Relaxed structures from a DFT study of N on O's site in a stack of amorphous HfO2 and amorphous SiO2 between TiN(001) electrodes with 1.7 more O per nm²

They can include metastable forms and reference structures, such as a clean host or a free molecule. Learned potentials proposed many of the starting structures, and made any amorphous part.

A periodic cell (Hf35N66O121Si24Ti65, net moment 1 μB), relaxed in HSE06:
311
Lattice="10.79 0 0 0 10.79 0 -0.2897 2.055 31.5144" pbc="T T T"
N 10.599 1.163 0.032
N 1.445 3.58 0.023
N 0.578 7.729 0.045
N 6.396 0.29 0.066
N 3.939 1.948 0.087
N 8.053 2.749 0.146
N 5.55 4.429 0.053
N 9.714 5.297 0.121
N 7.207 6.864 0.132
N 4.689 8.55 0.11
N 8.868 9.404 0.067
N 2.267 10.239 0.069
Ti 4.318 10.625 0.134
Ti 5.985 2.307 0.206
Ti 3.492 4.03 0.185
Ti 1.051 5.729 0.185
Ti 5.076 6.505 0.184
Ti 2.659 8.13 0.182
N 8.488 0.696 2.115
Ti 10.586 1.085 2.095
N 1.825 1.525 2.096
Ti 3.832 1.927 2.147
N 5.991 2.349 2.144
Ti 8.171 2.76 2.142
N 10.143 3.189 2.091
N 3.492 4.007 2.149
N 7.648 4.82 2.119
Ti 9.653 5.284 2.139
N 0.985 5.671 2.136
Ti 3.068 6.061 2.111
N 5.157 6.501 2.147
Ti 7.265 6.921 2.137
N 9.303 7.344 2.111
N 2.645 8.168 2.126
N 6.821 8.996 2.09
Ti 8.856 9.398 2.147
N 0.158 9.833 2.067
Ti 2.239 10.321 2.15
N 4.339 10.65 2.132
Ti 6.415 0.284 2.175
Ti 1.378 3.514 2.174
Ti 5.631 4.437 2.196
Ti 0.516 7.794 2.183
Ti 4.794 8.577 2.196
N 10.555 1.12 4.231
N 3.899 1.941 4.247
Ti 6.004 2.309 4.225
N 8.067 2.771 4.227
N 1.417 3.607 4.235
Ti 3.493 4.039 4.215
N 5.562 4.429 4.248
N 9.716 5.252 4.231
Ti 1.053 5.721 4.202
Ti 5.091 6.522 4.23
N 7.235 6.915 4.246
N 0.578 7.759 4.227
N 4.74 8.585 4.244
Ti 6.844 9.029 4.217
N 8.905 9.414 4.229
Ti 0.158 9.804 4.183
N 2.242 10.244 4.237
Ti 4.35 10.667 4.212
N 6.411 11.049 4.245
Ti 8.451 0.737 4.336
Ti 1.836 1.527 4.319
Ti 10.124 3.206 4.283
Ti 7.623 4.79 4.286
N 3.082 6.097 4.258
Ti 9.339 7.301 4.323
Ti 2.631 8.136 4.258
N 5.988 2.347 6.332
Ti 8.073 2.779 6.35
Ti 1.375 3.571 6.303
N 3.482 4.032 6.321
Ti 5.587 4.471 6.29
Ti 9.7 5.293 6.311
N 5.154 6.51 6.323
Ti 0.593 7.794 6.277
N 2.676 8.177 6.343
Ti 4.786 8.559 6.29
Ti 8.879 9.365 6.318
Ti 2.231 10.305 6.307
Ti 6.423 11.046 6.306
N 8.491 0.683 6.358
Ti 10.591 1.082 6.365
N 1.826 1.546 6.362
Ti 3.864 1.991 6.402
N 10.121 3.187 6.402
N 7.646 4.841 6.378
N 0.997 5.698 6.357
Ti 3.118 6.067 6.418
Ti 7.203 6.91 6.367
N 9.309 7.331 6.393
N 6.833 8.997 6.399
N 0.176 9.824 6.385
N 4.33 10.659 6.354
N 5.543 4.441 8.329
Ti 4.387 10.584 8.331
Ti 8.44 0.68 8.383
Ti 1.797 1.546 8.375
Ti 5.978 2.318 8.401
Ti 10.146 3.307 8.444
N 1.383 3.656 8.415
Ti 3.459 4.11 8.382
Ti 7.595 4.73 8.441
N 9.728 5.244 8.404
Ti 1.026 5.739 8.445
Ti 5.109 6.537 8.393
Ti 9.399 7.293 8.431
N 0.596 7.774 8.412
Ti 2.632 8.197 8.431
N 4.782 8.611 8.376
N 8.942 9.395 8.389
N 2.289 10.27 8.372
N 6.386 11.042 8.427
N 10.578 1.088 8.524
N 3.885 1.946 8.481
N 7.235 6.902 8.501
Ti 0.171 9.756 8.518
N 8.064 2.755 8.563
N 3.085 6.138 8.579
Ti 6.859 9.086 8.574
O 5.906 2.453 10.346
O 7.586 4.755 10.428
O 5.196 6.461 10.414
O 2.754 8.182 10.405
O 0.499 9.931 10.434
O 8.526 11.432 10.408
O 9.241 7.086 10.509
O 7.122 8.891 10.507
O 1.699 1.953 10.573
Hf 3.871 2.118 10.604
O 10.122 3.076 10.594
O 3.174 4.115 10.567
O 1.065 5.853 10.608
Hf 7.185 6.758 10.71
Hf 10.599 1.018 10.992
Hf 7.823 2.713 10.983
Hf 3.297 6.29 10.98
O 3.869 10.893 11.117
Hf 1.115 3.945 11.426
Hf 2.219 9.735 11.646
Hf 10.468 7.001 12.03
Hf 7.819 10.174 11.988
O 6.787 1.172 12.389
O 9.295 1.346 12.557
O 4.248 2.282 12.559
O 1.331 8.048 12.63
O 9.379 8.909 12.58
O 0.966 11.131 12.555
O 10.513 5.005 12.652
O 2.486 5.321 12.74
O 3.972 7.413 12.707
O 7.838 3.588 12.826
O 7.028 6.744 12.787
O 5.998 9.572 12.79
O 5.044 4.669 13.057
Hf 4.846 11.251 13.238
O 1.573 2.887 13.297
O 3.043 10.29 13.6
Hf 3.464 3.729 13.771
Hf 6.757 4.97 13.825
Hf 5.518 7.927 13.883
Hf 7.974 1.841 14.05
O 10.003 6.979 14.133
Hf 2.443 7.088 14.057
Hf 1.683 0.993 14.343
O 8.161 10.428 14.278
Hf 9.638 8.996 14.605
Hf 10.31 4.979 14.666
O 3.595 1.8 14.796
O 6.015 11.703 14.836
O 9.518 3.126 15.02
O 6.644 3.285 15.147
O 1.405 5.614 15.129
O 5.745 6.283 15.115
O -0.024 10.71 15.089
O 1.668 8.419 15.422
O 8.281 5.306 15.546
N 5.221 9.193 15.479
O 7.957 8.305 15.614
O 4.052 4.101 15.708
O 8.155 1.487 16.12
Hf 6.927 10.196 16.074
O 1.178 1.986 16.2
Hf 5.036 2.199 16.207
O 3.28 6.86 16.396
Hf 3.462 9.096 16.383
Hf 10.119 1.121 16.641
O 2.997 10.958 16.713
Hf 8.078 3.508 16.761
Hf 4.877 5.625 16.777
O 10.408 5.554 16.848
Hf 1.184 6.906 16.841
O 10.182 8.133 16.755
Hf 8.505 6.828 16.97
O 6.004 11.547 17.398
O 6.069 3.874 17.47
O 8.808 10.414 17.521
O 9.811 2.848 17.662
O 6.559 6.687 17.656
Hf 2.164 1.554 17.968
O 6.691 9.229 18.036
O 4.029 2.466 18.073
O 0.448 11.059 18.16
O 8.516 4.937 18.33
O 1.4 8.491 18.263
O 3.976 8.937 18.475
Hf 10.198 9.289 18.521
Hf -0.066 4.344 18.601
O 1.454 5.801 18.609
O 4.307 6.18 18.658
O 7.496 2.101 18.962
O 1.409 3.144 18.973
O 8.991 7.456 19.025
Hf 5.603 7.853 19.03
Hf 7.14 10.889 19.097
Hf 5.776 2.983 19.259
Hf 2.433 9.129 19.82
O 2.74 11.27 19.833
Hf 2.846 5.658 20.043
Hf 8.29 5.887 20.147
O 8.958 10.279 20.09
O 5.375 11.912 20.074
O 0.407 9.271 20.485
O 6.315 9.316 20.539
O 6.944 4.209 20.574
O 4.478 4.423 20.556
O 10.054 4.728 20.567
O 6.209 6.56 20.58
O 3.054 7.499 20.678
Si 3.971 11.624 20.833
Si 5.774 5.126 21.254
Si 9.975 9.987 21.323
O 1.636 5.074 21.527
O 4.149 10.168 21.565
O 3.78 2.038 21.896
Si 0.216 4.494 21.954
Si 5.713 9.746 21.972
O 10.545 11.289 22.035
O 8.325 6.227 22.068
O 0.316 2.936 22.347
O 9.285 9.017 22.407
O 6.519 11.049 22.521
O 5.661 5.083 22.846
Si 0.43 1.52 23.073
O 10.307 5.166 23.245
O 5.626 8.674 23.171
O 1.974 11.881 23.332
Si 3.386 1.838 23.487
O 6.554 2.721 23.494
Si 8.867 5.86 23.527
O 0.644 8.389 23.698
Si 6.225 11.967 23.843
Si 9.823 8.579 23.879
O 3.189 9.139 24.019
Si 6.373 4.238 24.052
O 4.621 11.792 24.125
O 7.818 4.906 24.32
O 3.216 3.144 24.421
O 9.099 7.228 24.355
Si 4.629 8.515 24.436
O 10.524 12.158 24.518
O 4.356 6.959 24.775
Si 1.785 8.835 24.759
O 9.583 9.746 24.956
O 7.099 11.46 25.064
O 5.409 4.198 25.351
O 1.29 10.174 25.495
Si -0.176 10.868 25.52
Si 3.859 3.864 25.744
O 2.014 7.628 25.811
O 5.158 9.147 25.833
Si 3.345 6.742 26.046
O 2.997 5.193 26.051
Si 7.187 11.568 26.688
O 7.891 2.194 27.001
O 10.298 11.3 27.008
O 3.757 3.077 27.137
O 7.905 10.204 27.183
O 5.661 11.698 27.216
O 4.08 7.316 27.378
Si 4.963 8.689 27.405
O 8.252 4.802 27.646
O 8.725 7.489 27.666
O 1.71 12.417 27.68
O 10.196 2.98 27.86
Si 8.602 3.251 28.016
O 6.363 8.445 28.125
Si 7.942 8.872 28.132
Si 0.137 12.34 28.083
O 4.205 9.848 28.268
Si 2.858 2.517 28.375
Si 8.57 6.117 28.58
Si 5.019 11.234 28.625
O 3.946 12.355 29.205
O 2.142 3.502 29.419
O 8.115 2.915 29.514
O 9.824 5.646 29.508
O 8.674 9.283 29.51
O 7.369 6.503 29.602
O 6.226 11.023 29.631
O -0.063 11.809 29.565
Ti 1.645 3.579 31.25
Ti 8.15 2.778 31.324
Ti 9.937 5.278 31.319
Ti 8.983 9.348 31.298
Ti 7.274 6.835 31.396
Ti -0.119 11.835 31.41
N 2.79 8.148 31.473
Ti 6.532 11.115 31.472
